| Compound | System | Method | Remark | Result |
|---|---|---|---|---|
| RuF* + H* → Ru* + HF* on Ru(0001) | - | RPBE//rev-vdW-DF2 | this method puts whole depositions too far uphill | ΔE_rxn (species adsorbed separately) 1.49 eV |
| amorphous HfO2 with 6.7 OH per nm² | reaction HfI4 → HfI3* + I*, 1.19 nm² cell | ωB97M-V//r²SCAN+rVV10 | not checked against measurements; one patch of a glass that a learned potential made | energy of the adsorbed products relative to the separated reactants -2.79 eV |
| SiHF(ads) → SiH(ads) + F(ads) on the Rh(211) surface | - | r²SCAN+rVV10//rev-vdW-DF2 | not checked against measurements; the slab's lower magnetic state isn't used | ΔE_rxn (species adsorbed separately) 0.19 eV |
| amorphous SiO2 with 4.1 OH per nm² | reaction [C2H3O2]* + HfCp2Cl2 → Cl* + [C2H3O2]Hf(C5H5)2Cl (HfCp2Cl2 = dichlorobis(cyclopentadienyl)hafnium) at a full inhibitor layer of acetic acid (bound by AcOH + OH* → C2H3O2* + H2O; 3.4 per nm²), 1.45 nm² cell | r²SCAN+rVV10 | not checked against measurements; one patch of a glass that a learned potential made; the slab has a lower form | reaction energy to the fully separated products, referenced to the separated reactants 0.36 eV |
| splitting of chemisorbed SiBr2I2 into adsorbed SiBrI2 and a bromine adatom on Si-terminated MoSi2(112) with the tetragonal structure | - | r²SCAN+rVV10//rev-vdW-DF2 | not checked against measurements; an adsorbate has partly split | ΔE_rxn (species adsorbed separately) -0.73 eV |
| C2H2(ads) → 2 CH(ads) on NiSi(111) with Ni/Si termination | - | RPBE//rev-vdW-DF2 | not checked against measurements | ΔE_rxn (species adsorbed separately) 0.30 eV |
| H2O2(ads) → OOH(ads) + H(ads) on the Ir(111) surface | - | rev-vdW-DF2 | not checked against measurements | ΔE_rxn (species adsorbed separately) -0.04 eV |
| decomposition of chemisorbed or physisorbed CH3N(C)CH2CH to surface-bound CH3N(C)CH2C and H on Al/Co-terminated CoAl(110) | - | optB88-vdW//rev-vdW-DF2 | not checked against measurements; the program warned about an electronic state | ΔE_rxn (species adsorbed separately) -0.65 eV |
| NH2/NH-terminated β-Si3N4(0001) (6.0 NH2/nm², 6.0 NH/nm²) | etch step (*N)2ZrF2 + HF(g) + H2O(g) → (*N)ZrF3 + *NH + H2O(g) (HF breaking the Zr-N back bond, with H2O as the proton's relay; once the site has reacted with 1 HF; Zr in place of the reacting Si atom; the site also has a dative bond to *NH; the site also has a dative bond to *NH2), 1.50 nm² cell | HSE06-D3(BJ)//r²SCAN+rVV10 | not checked against measurements; other bonds change too | reaction energy E_rxn (separated reactants to separated products, best of the sites sampled) -1.27 eV |
| otherwise H-terminated Si(110) | reaction SnCl4(g) → SnCl3* + Cl* (dissociative adsorption) at two top atoms that surface each other across a trough (bare Si and bare Si), 1.25 nm² cell | r²SCAN+rVV10 | not checked against measurements | reaction energy from separated reactants to product -3.12 eV |
| the reaction CHC* → C2* + H* on Al-terminated θ-CuAl2(001) | - | RPBE//rev-vdW-DF2 | not checked against measurements; the surface itself rearranges | ΔE_rxn (species adsorbed separately) 0.44 eV |
| hydroxylated wurtzite ZnO(0001), with 5.6 bridging OH per nm² | reaction O-H* + AlCl3 → O-AlCl2* + HCl (first ligand exchange), 1.08 nm² cell | ωB97M-V//r²SCAN+rVV10 | not checked against measurements; the polar slab has an unscreened field | reaction energy with both reactants and products at infinite separation -2.23 eV; E_rxn at the most stable site found (separated products vs. separated reactants) -2.30 eV; reaction energy to the adsorbed product state, referenced to the separated reactants, before desorption -2.63 eV; desorption energy of the gas-phase product 0.40 eV |
| Si32C16O48H32 supercell representing OSG (SiCOH) with one CH2 bridge per three oxygen bridges | reaction Si-O + H2 → Si-H + H-O of one molecule with one Si-O bond, at one 1.63 Å bond picked for a low transition state, with the attacked Si bonded to 3 O and 1 C, and the leaving O to 2 Si at an angle of 127° to the bond | r²SCAN on r²SCAN+rVV10 geometries | the same calculation in r2SCAN+rVV10 missed its lab check on reaction energies; the glass is a bond-switching model | overall reaction energy from the free gas molecule and guest-free glass to the product (negative if downhill) 1.77 eV |
| the reaction SiBrI3* → SiBrI2* + I* on Si-terminated TiSi(210) (axes b < c < a) | - | RPBE//rev-vdW-DF2 | not checked against measurements; an adsorbate has partly split | ΔE_rxn (species adsorbed separately) -0.66 eV |
| clean (11-20) surface of InN | reaction Be (adatom) + In (top layer) → Be (top layer) + In (adatom) (an adatom's exchange into the top layer), 1.40 nm² cell | RPBE//r²SCAN+rVV10 | not checked against measurements | ΔE_rxn -2.01 eV; reaction energy for forming the product at the most favourable site found -2.30 eV |
| Al(CH3)3F(a) → Al(CH3)2F(a) + CH3(a), IrAl(110), Al/Ir termination | - | r²SCAN+rVV10//rev-vdW-DF2 | this method puts whole depositions too far uphill | ΔE_rxn (species adsorbed separately) -0.45 eV |